First-principles data

With r2SCAN+rVV10, we obtain for RhSeCl (#156) an electron eff. mass (ab plane) of 1.1 m₀ and a conduction-band effective mass along c of 1.1 m₀.

With r2SCAN+rVV10, we obtain for NaIrCl6 (#15) an electron effective mass at 14° from [101] of 3.3 m₀, a b-axis electron effective mass of 5.3 m₀ and an effective mass of electrons at an angle of 22° to the normal of the (100) plane of 6.2 m₀.